Calculated properties

Q: What does r2SCAN give for Rh$_7$B$_3$ (space group P6$_3$mc)?
A: The V/N is 11.6 Å3/atom.

Q: What does r2SCAN+rVV10 give for OsSbS (space group P2$_1$/c)?
A: The V/N is 18.5 Å3/atom.